formula; symmetry; case; functional; change in total supercell magnetisation on introducing a vacancy [Bohr magnetons]
In₄Se₃ (tetraindium triselenide); No. 58; V(In)× center; r2SCAN+rVV10; 0.00
Ca₅Al₂Si₃O₁₄; No. 15; V(O)× center; DFT (r2SCAN); 0.00
Ca₂Sb₂S₅; No. 14; V(S)× center; r2SCAN+rVV10; 0.00
RbVN2; I-42d; neutral V vacancy; DFT (r2SCAN); 0.00
CeIrCu; No. 74; V(Cu)× center; DFT (r2SCAN); 0.06
alpha-BaZn₂As₂; -; V(Zn)× center; DFT (r2SCAN); 0.00
LaBN₂; No. 2; V(N)× center; DFT (r2SCAN); 1
LaVO4; P21/c; neutral V vacancy; DFT (r2SCAN); 1
ordered Sb₂Se₀.₇₅S₂.₂₅; No. 2; V(Sb)× center; r2SCAN+rVV10; 1
Ag₂CuSbS₄; No. 121; V(Ag)× center; r2SCAN+rVV10; 0.00
Hf₅Ga₂C₃; No. 166; V(Ga)× center; DFT (r2SCAN); 0.00
CuCdAlTe₃; No. 20; V(Te)× center; r2SCAN+rVV10; 0.00